rhombohedral Al4C3 (R-3m), +3% biaxial strain in the (0001) plane, other dimensions held; GGA-PBE; strain energy 26.08 meV per atom; mean in-plane stress σ$_{∥}$ (positive = tensile) 11.18 GPa
ordered Cd$_{0.5}$Zn$_{0.5}$S (P3m1, #156), +3% (10$\bar{1}$0) biaxial strain; MACE-MPA-0 (machine-learned potential); strain energy 12.36 meV per atom; mean in-plane stress σ$_{∥}$ (positive = tensile) 2.799 GPa
ordered Hf$_{0.25}$Zr$_{0.75}$Se$_{2}$ (P$\bar{3}$m1, #164), +1% (0001) biaxial strain; MACE-MPA-0+D3(BJ) (machine-learned potential); strain energy 1.848 meV per atom; mean in-plane stress σ$_{∥}$ (positive = tensile) 1.187 GPa
nevskite (BiSe) (P$\bar{3}$m1, #164), +0.5% (0001) biaxial strain; DFT-LDA; strain energy 0.335 meV per atom; mean in-plane stress σ$_{∥}$ (positive = tensile) 0.409 GPa
TaWO5 (Amm2), +4.5% biaxial strain in the (100) plane, other dimensions held; PET-OMAD-S (machine-learned potential); strain energy 83.14 meV per atom; mean in-plane stress σ$_{∥}$ (positive = tensile) 19.27 GPa
PdNiGe$_{2}$ (P2$_{1}$/m, #11), -0.5% (001) biaxial strain; PET-MAD-S 1.6 (machine-learned potential); strain energy 0.415 meV per atom; mean in-plane stress σ$_{∥}$ (positive = tensile) -0.905 GPa
GeSb2S2Te2 (R3m), +3% biaxial strain in the (0001) plane; DFT-LDA; strain energy 12.70 meV per atom; mean in-plane stress σ$_{∥}$ (positive = tensile) 2.625 GPa
SnGeSi2O8 (P2/m), +0.75% biaxial strain in the (001) plane; SevenNet-l3i5 (machine-learned potential); strain energy 1.275 meV per atom; mean in-plane stress σ$_{∥}$ (positive = tensile) 2.885 GPa